Calculated properties

- Si (Fd-3m), Ge on an interstitial site at the 90° Lomer dislocation, Burgers vector 1/2⟨110⟩, line along ⟨110⟩, glide plane (001), core structure: 5/7 ring, one defect per 15.4 Å of line: r2SCAN (remark: not checked against measurements; the crystal between the cell's cores is strongly sheared) transition level above the bulk valence band (0/-1, at the core) 0.41 eV, transition level above the bulk valence band (+2/0, in the bulk) 0.42 eV
- GaAs (F-43m), interstitial Ni at the Ga core of the Lomer edge dislocation, Burgers vector 1/2⟨110⟩, line along ⟨110⟩, glide plane (001), core structure: 5/7 ring, one defect per 16.0 Å of line: r2SCAN (remark: not checked against measurements; the crystal between the cell's cores is strongly sheared) transition level above the bulk valence band (+1/0, in the bulk) 0.17 eV
- SiC (F-43m), boron on the silicon site at the undissociated screw dislocation, Burgers vector 1/2⟨110⟩, line along ⟨110⟩, core structure: glide set, reconstructed with a double period, one defect per 12.3 Å of line: r2SCAN (remark: not checked against measurements) transition level above the bulk valence band (+1/0, at the core) 1.15 eV, transition level above the bulk valence band (0/-1, at the core) 1.28 eV, transition level above the bulk valence band (+1/0, in the bulk) 0.01 eV, transition level above the bulk valence band (0/-1, in the bulk) 0.13 eV